Computed values

Q: What does PBEsol give for Co<sub>2</sub>Sn<sub>2</sub>Ge (P-3m1)?
A: The E<sub>form</sub> is -0.1 eV/atom.

Task: estimate the optB88-vdW result for ordered GaSbS<sub>1.5</sub>Te<sub>1.5</sub> (R-3m) (remark: doubtful: it includes the strain energy of another functional's geometry).
Answer: E<sub>form</sub> -0.2 eV/atom

Q: What does AM05 give for CsCuSe (Cmcm) (remark: doubtful: it relaxed to a cell whose proportions differ from the given one's by over 8%)?
A: The E<sub>form</sub> is -0.6 eV/atom.

Task: estimate the PET-MAD-S 1.6 (machine-learned potential) result for Ga<sub>4</sub>GeSb<sub>2</sub>Te (I-42m).
Answer: E<sub>form</sub> -0.2 eV/atom